Relaxed structures from a DFT study of the etch step *Zn + *SH + HF(g) + NH3(g) → *Zn-F + H2S(g) + NH3(g) (HF turning SH into H2S, with NH3 as the proton's relay) on zinc-blende ZnS(110), with one H2S for each top Zn, a third of them split into SH and H

They can include metastable forms and reference structures, such as a clean host or a free molecule. Learned potentials proposed many of the starting structures, and made any amorphous part.

A slab (FH16NS36Zn30), relaxed in r2SCAN+rVV10 with the first 24 atoms held:
84
Lattice="11.3905 0 0 0 10.7391 0 0 0 25" pbc="T T F"
S 1.895 3.932 6.009
S 5.694 3.935 6.002
S 9.492 3.94 6
S 1.895 9.301 6.009
S 5.688 9.309 6
S 9.487 9.304 6.002
Zn 0.001 4.998 6.58
Zn 3.793 4.993 6.576
Zn 7.592 4.996 6.572
Zn 3.789 10.368 6.58
Zn 7.589 10.366 6.572
Zn 11.387 10.363 6.576
Zn 5.689 2.686 7.943
Zn 9.492 2.686 7.937
Zn 5.689 8.055 7.937
Zn 9.491 8.056 7.943
Zn 1.89 2.691 7.958
Zn 1.901 8.06 7.958
S 3.791 1.343 8.073
S 7.591 1.341 8.067
S 11.386 1.336 8.069
S -0.001 6.712 8.073
S 3.794 6.706 8.069
S 7.59 6.71 8.067
S 1.898 4 9.932
S 5.699 4.015 9.899
S 9.493 4.006 9.909
S 1.881 9.381 9.915
S 5.69 9.364 9.915
S 9.491 9.354 9.928
Zn 0.002 5.358 9.989
Zn 3.786 5.357 9.985
Zn 7.608 5.363 9.969
Zn 3.798 10.715 9.977
Zn 7.596 10.71 9.968
Zn 11.362 10.733 9.977
Zn 5.688 2.606 11.727
S 11.378 1.37 11.83
S 7.589 6.723 11.839
Zn 1.89 7.989 11.762
S 3.78 1.328 11.854
S 7.603 1.316 11.855
Zn 1.899 2.743 11.904
Zn 9.469 2.728 11.854
S 3.798 6.707 11.868
S 11.389 6.666 11.906
Zn 5.687 8.1 11.876
Zn 9.515 8.073 11.884
S 5.623 4.131 13.555
S 1.95 9.545 13.584
Zn 7.679 10.562 13.644
Zn 11.249 10.719 13.648
Zn 11.386 5.153 13.701
Zn 7.69 5.327 13.657
Zn 4.028 0.101 13.809
S 9.441 3.917 13.827
Zn 3.551 5.409 13.796
S 5.753 9.331 13.818
S 1.88 3.878 13.886
S 9.539 9.248 13.858
H 5.483 3.292 14.608
H 1.898 8.743 14.666
H 6.981 7.796 15.014
H 8.459 2.325 15.052
H 4.336 7.714 15.078
H 10.885 7.606 15.447
H 6.588 1.754 15.54
H 1.21 1.684 15.559
S 7.84 1.248 15.655
S 11.33 1.244 15.684
S 4.065 1.354 15.734
S 3.755 6.669 15.715
S 7.45 6.682 15.661
S 11.338 6.382 15.81
H 1.257 6.753 15.813
H 6.162 6.3 15.924
H 0.27 0.059 16.341
H 4.936 0.511 16.321
F 0.569 9.321 16.846
H 3.275 10.178 17.207
H 3.305 8.516 17.284
H 1.627 9.326 17.266
N 2.844 9.357 17.637
H 2.961 9.407 18.642
